When tetragonal barium cobalt nitride BaCo2N2(101) surface (space group I4/mcm) (5.0 Å film) is calculated with WC, the vacuum work function is 2.7 eV. When a (11-20) film of NiAuSnSb (about 10 Å thick (on the ordered crystal's own axes), with Pb for the outermost Sn) is calculated with HSE, the vacuum work function is 4.4 eV. When hexagonal nickel cobalt germanide NiCo2Ge2(11-20) surface (space group P-6m2) (7.7 Å film) is calculated with GGA-PBEsol (remark: not the ground state), the vacuum work function is 4.9 eV. When trigonal intermetallic Zr2Ni4ZnAl(11-20) surface (space group P-3m1) (10.1 Å film) is calculated with GGA-PBEsol, the vacuum work function is 4.4 eV. When a (100)-oriented slab of intermetallic Ni2AgSn (about 9 Å thick ({0001} on the underlying hexagonal axes)) is calculated with GGA-PBEsol, the vacuum work function is 4.7 eV. When the (111) surface of Pt3O4 (space group Pm-3n) (8.1 Å film) is calculated with LDA, the vacuum work function is 5.8 eV. We ran HSE on tetragonal intermetallic Zr2Sn(101) surface (space group I4/mcm) (10.9 Å film) and found that its vacuum work function is 3.6 eV. We ran LDA on the (100) surface of NiBi (space group Cmcm) (7.4 Å film) and found that its vacuum work function is 4.5 eV. When tetragonal intermetallic ScRuIn(110) surface (space group I4mm) (4.7 Å film) is calculated with r²SCAN+D3(BJ), the vacuum work function is 4.1 eV. When orthorhombic intermetallic Ru3Rh(100) surface (space group Imm2) (6.7 Å film) is calculated with GGA-PBEsol, the vacuum work function is 4.6 eV. We ran EV93 on a (010) film of CaIr2B2 (about 9 Å thick, with Sr for the outermost Ca) and found that its vacuum work function is 3.4 eV. We ran HSE on monoclinic Sn5Se5S(100) surface (space group C2/m) (12.2 Å film) and found that its vacuum work function is 5.3 eV. We ran r²SCAN+SOC on the (110) surface of IrGe2 (space group Fm-3m) (8.4 Å film) and found that its vacuum work function is 4.8 eV. We ran HSE on trigonal intermetallic Ti2NbRu6Al3(10-10) surface (space group P-3m1) (3.7 Å film) and found that its vacuum work function is 4.3 eV. We ran HSE on tetragonal titanium telluride Ti5Te4(101) surface (space group I4/m) (10.3 Å film) and found that its vacuum work function is 3.6 eV. We ran r²SCAN on tetragonal intermetallic Hf5In(110) surface (space group P4/mmm) (8.8 Å film) and found that its vacuum work function is 3.9 eV.